| formula | space group | theory | remark | formation energy from the elements [eV atom⁻¹] |
|---|---|---|---|---|
| In3YLa2S6 | C2/m, no. 12 | SCAN | doubtful: it includes the strain energy of another functional's geometry | -1.64 |
| Pt12WMg3 | P4/mmm, no. 123 | LDA | doubtful: it includes the strain energy of another functional's geometry | -0.53 |